clean (100)-oriented tungsten surface, one impact of a neutral 25 eV He atom, incident along the normal, on a line that passes 1.29 Å from W at the top and 1.64 Å from W at the top, slab at 0 K, at the moment of the greatest force on the projectile by RPBE on r2SCAN geometries (remark: not checked against measurements; one trajectory, not a mean) => potential energy with respect to the substrate at rest and the projectile at infinite separation 18.58 eV
Sc$_{3}$As$_{2}$ [Pnma, #62], r2SCAN structure, axes b < a < c by r2SCAN => resistivity–mean free path product for transport along a, constant-λ approximation 74.5 ×10⁻¹⁶ Ω m², ρ₀λ product along b (constant mean free path approximation) 17.1 ×10⁻¹⁶ Ω m², ρ₀λ product along c (constant mean free path approximation) 57.2 ×10⁻¹⁶ Ω m², product of bulk resistivity and electron mean free path ρ$_{0λ}$ (constant λ, conductivity averaged over directions) 33.5 ×10⁻¹⁶ Ω m²
gaseous BiMe3, name: trimethylbismuth by CCSD(T)//ωB97X-D3(BJ) => adiabatic ionization energy 8.02 eV
β-Si$_{3}$N$_{4}$, nearest-neighbor O$_{i}$–C$_{Si}$ pair, in its lowest form at each charge by DD-r2SCAN (remark: not checked against measurements) => minimum principal component of the elastic dipole tensor, charge state -2, Fermi level at the valence band maximum (positive for expansion) -3.5 eV, elastic dipole P$_{mid}$ (intermediate eigenvalue, positive for outward expansion of the crystal), charge -2, E$_{F}$ = VBM 7.8 eV, largest elastic dipole eigenvalue at charge -2, Fermi energy at the valence-band maximum (positive if the lattice expands) 11.1 eV
an O vacancy with added 2 H near the interface of amorphous Al2O3 on amorphous SiO2, 2.1 Å into the amorphous Al2O3 from interface 1 by HISS (remark: one site in one model; an unsure charge correction; a lower structure may be missing; not checked against measurements) => energy released on binding 2 free H atoms at constant charge +2 4.15 eV, E$_{b}$ relative to 2 free H atoms (positive if bound), E$_{F}$ at midgap of a-Al$_{2}$O$_{3}$ 4.15 eV
underdense amorphous InGaZnO$_{4}$ of density 5.53 g/cm³, Zn atom (bonded to 4 O; 2.72 Å from the defect) at an O vacancy holding two H (charge +2; as one H on metal and a hydroxyl; the missing O was bonded to 1 In, 1 Ga and 1 Zn; nearest metals Zn at 1.9 Å, In at 2.1 Å, Ga at 2.7 Å, Zn at 3.4 Å and Zn at 3.4 Å) by HSE06 on r2SCAN geometries (remark: such values missed their lab check; a learned potential made the glass) => electric quadrupole interaction constant C_Q(⁶⁷Zn) 28.1 MHz
fluorinated bixbyite Y2O3(111), with 3.1 F per nm², reaction Y* + F* + Sn(acac)2(g) → Y(acac)* + SnF(acac)(g) at a top Y atom (originally bonded to 3 O and 3 F), 1.94 nm² cell by RPBE//r2SCAN+rVV10 (remark: not checked against measurements; a state may be metastable) => ligand uptake energy (negative = exothermic) 0.45 eV
the gas-phase dissociative ionization e⁻ + BMe2(PH3) → BMe(PH3)⁺ (rearranged) + CH3 + 2 e⁻ by PBE0-D3(BJ)//ωB97X-D3(BJ) (remark: not checked against measurements; a structure keeps a stray imaginary mode) => thermochemical threshold at 0 K 9.74 eV
Sc2Ir5SiB2 [P4/mbm], r2SCAN structure by PBEsol => resistivity–mean free path product for transport along a, constant-λ approximation 61.8 ×10⁻¹⁶ Ω m², ρ₀λ product along c (constant mean free path approximation) 9.93 ×10⁻¹⁶ Ω m², product of bulk resistivity and electron mean free path ρ$_{0λ}$ (constant λ, conductivity averaged over directions) 22.5 ×10⁻¹⁶ Ω m²
a-Al$_{2}$O$_{3}$ surface, F surface density 7.2 nm⁻², reaction AlCl* + F* + HCl(g) → AlCl2* + HF(g) at a top Al atom (originally bonded to 2 O and 2 F), 1.11 nm² cell by rev-vdW-DF2//r2SCAN+rVV10 (remark: not checked against measurements; a state may be metastable; one patch of a glass that a learned potential made; the surface is metastable, as it has a lower form) => ligand uptake energy (negative = exothermic) 0.32 eV
aqueous-phase reaction AlF$_{3}$(H$_{2}$O)$_{3}$ → AlF$_{3}$(OH)⁻ + 2 H$_{2}$O + H⁺ by ωB97M-V/SMD//B3LYP-D4 with no outer waters and a literature proton hydration energy (remark: this method missed its lab check; the method's mean absolute error on like measurements is 4.1 log units) => acidity constant pK_a at 25 °C -0.7, Δ$_{r}$G⦵(25 °C) -3.9 kJ/mol
the gas-phase reaction Sn(OiPr)2 → Sn(OiPr) + OiPr by ωB97M(2)//PBE0-D3(BJ) (remark: not checked against measurements) => enthalpy of bond dissociation at 298 K 357.1 kJ/mol
Ta(CH$_{3}$CH(CH$_{2}$)CH$_{3}$)I4* → Ta(CH$_{3}$C(CH$_{2}$)CH$_{3}$)I4* + H* on the Al-terminated Al$_{3}$Ta(110) surface by harmonic transition-state theory on RPBE//rev-vdW-DF2 => log10 of the forward rate coefficient in s⁻¹ at 200 °C 0.2, log10 of the forward rate coefficient in s⁻¹ at 300 °C 2.5, log10 of the forward rate coefficient in s⁻¹ at 400 °C 4.2, 300 °C reverse rate constant per site at unit coverages, log10(k/s⁻¹) 8.8
R3m InGaZnO$_{4}$ with 11.1% of the Zn atoms replaced by Sb (1.4×10²¹ cm⁻³), crystal with Ga and Zn in separate layers, periodic array of neutral dopants, at the undoped r2SCAN lattice, no spin-orbit coupling by HSE06 on r2SCAN geometries (remark: this method missed its lab check) => calculated change in the gap between the host-like VBM and CBM on doping 0.485 eV
bare Si(100), with buckled dimers (p(2×2)), recoil ejection of Si from the surface, kick along the outward normal to the Si atom, which has 4 Si-Si bonds to the surface and lies 1.46 Å below the highest atom, 1.18 nm² cell at 0 K, one trajectory after a recoil of 10.49 eV by r2SCAN molecular dynamics => site-projected magnetic moment of the Si (atomic spheres) at 6.46 fs 0.00 μB, site-projected magnetic moment of the Si (atomic spheres) at 13.54 fs 0.00 μB, site-projected magnetic moment of the Si (atomic spheres) at 20.03 fs 0.00 μB, site-projected magnetic moment of the Si (atomic spheres) at 28.39 fs 0.11 μB, site-projected magnetic moment of the Si (atomic spheres) at 37.37 fs 0.02 μB, site-projected magnetic moment of the Si (atomic spheres) at 47.3 fs 0.06 μB
first transition state for hydrolysis of the In-Sb bond of the InSb cluster model InCl$_{2}$(H$_{2}$O)-SbH$_{2}$ in aqueous solution, 3 further explicit waters, in pure water, hydrolysis; at this point: H transfer by ωB97M-V/SMD//B3LYP-D4 => Wiberg bond order (WBO) of the indium–antimony bond to the leaving group 0.81, intrinsic atomic orbital partial charge on the central indium atom 1.08 e, IAO charge q(Sb) of the leaving atom 0.46 e
HfO$_{2}$($\bar{1}$11) (monoclinic, clean surface), Cl atom (bonded to Hf of the surface) of the adsorbed product of the step SiMe3Cl → SiMe3* + Cl*, coverage 0.76 per nm² by HSE06 ΔSCF on r2SCAN+rVV10 geometries (remark: its lab check passed, but had no case like this; the product may have lower forms) => Cl 2p3/2 binding energy (referenced to the vacuum level of the adsorbate-free surface, calibrated to one measured line) 202.72 eV
amorphous Ta$_{2}$O$_{5}$ film surface with an areal OH density of 4.7/nm², reaction O-[C4H12NSi]* + Ru(EtCp)2 → O-Ru(EtCp)* + [C4H12NSi]EtCp (Ru(EtCp)2 = bis(ethylcyclopentadienyl)ruthenium) at a full inhibitor layer of bis(dimethylamino)dimethylsilane (bound by SiMe2(NMe2)2 + H* → SiC4H12N* + C2H7N; 3.1 per nm²), less one molecule per cell,, 1.27 nm² cell, gas at 10 Pa by transition-state theory on optB88-vdW//r2SCAN+rVV10 (remark: not checked against measurements; from a constrained structure, not a true saddle; one patch of a glass that a learned potential made; the final products' energy is unknown; the slab has a lower form; with estimated vibrations) => log10(net TOF / s⁻¹) at 150 °C, without competing reactions -49.6, log10(net TOF / s⁻¹) at 250 °C, without competing reactions -40.6, log10(net TOF / s⁻¹) at 350 °C, without competing reactions -34.4
gas-phase reaction [ZnMe(NEt2)]2 → 2 ZnMe(NEt2) by ωB97M-V//PBE0-D3(BJ) (remark: not checked against measurements) => Δ$_{diss}$H(298 K) 117.9 kJ/mol, ΔG$_{rxn}$ at 298 K and 1 bar 61 kJ/mol, ΔG$_{rxn}$ at 500 K and 1 bar 20 kJ/mol, ΔG$_{rxn}$ at 700 K and 1 bar -20 kJ/mol
Mo (110), bare, inhibitor layer of 3-hexyne (bound by hexyne → C6H9* + ½ H2), 1.54 nm² cell by optB88-vdW//r2SCAN+rVV10 (remark: r2SCAN+rVV10 missed its lab check on layers' densities and losses) => θ$_{sat}$, until sites run out or further molecules gain over 2.0 eV less than the first 3.3 molecules per nm²
interstitial C near the interface of SiO2 on 4H-SiC(11-20), 0.9 Å into the amorphous SiO2 from interface 1, bonded to 1 C + 1 O at charge +2, bonded to 1 O at charge -2 by HSE06 (remark: one site in one model; a metastable level; includes a wider rearrangement of the stack; this method missed its lab check; includes rebonding) => Franck–Condon level for +2 → +1 above the valence band top of 4H-SiC 2.75 eV, E$_{rel}$ (q: +2 → +1, after the vertical transition) 1.88 eV, 1D configuration coordinate offset ΔQ, charge states +2/+1 6.3 amu^½ Å
electron-impact ion-pair formation from gas-phase Ag(CO) giving CO⁺ + Ag⁻ by CCSD(T)//ωB97X-D3(BJ) (remark: not checked against measurements) => thermochemical threshold at 0 K 12.73 eV
BN [F$\bar{4}$3m, #216], nearest-neighbor O$_{N}$–O$_{N}$ pair, in its lowest form at each charge by DD-r2SCAN (remark: the pair may not be bound; not checked against measurements) => (2+/0) thermodynamic transition level above the valence band edge 4.54 eV, shift per unit pressure of the (+2/0) defect level measured from the valence band edge, E$_{T}$ − E$_{V}$ 9 meV/GPa, pressure derivative of the (+2/0) level depth below the conduction-band minimum -5 meV/GPa
corundum-type Ga$_{2}$O$_{3}$, Pt$_{Ga}$ defect by DD-RSH-CAM (remark: spin-orbit coupling matters here, and is left out; less sure for a partly filled d or f shell; a lower state may be missing; the host's gap may be too wide) => (2+/+) thermodynamic transition level above the valence band edge 1.22 eV, (2+/+) thermodynamic transition level below the conduction band edge 4.69 eV, (+/0) thermodynamic transition level above the valence band edge 4.50 eV, (+/0) thermodynamic transition level below the conduction band edge 1.40 eV, (0/-) thermodynamic transition level above the valence band edge 5.33 eV, (0/-) thermodynamic transition level below the conduction band edge 0.57 eV